Computed values

At the DFT-LDA level, a sheet of TaMoSe₄ (+2% uniaxial strain in its plane, at right angles to a shortest lattice vector, other dimensions held) shows a density of states within about 0.2 eV of the Fermi energy of 0.603 states/eV per atom, a strain energy E_s of 3.617 meV/atom and a uniaxial membrane stress (negative in compression) of 1.988 N/m.
According to DFT (PBEsol), SnSi₂CGe₂ [Imm2, orthorhombic] (-1% biaxial strain in the (001) plane) (remark: doubtful: the k-mesh, or the interpolation on it, may be too coarse) has a density of states within about 0.2 eV of the Fermi energy of 0.239 states/eV per atom.